Computed values

Ta3Pd (space group Cmmm); r2SCAN meta-GGA; crystal density 15.72 g cm⁻³; mean nearest-neighbour distance 2.769 Å; unit-cell parameter a 3.478 Å; b-axis lattice constant 4.451 Å; c-axis length 8.862 Å; mean distance d_avg of the 14 nearest atoms from the Pd site 2.970 Å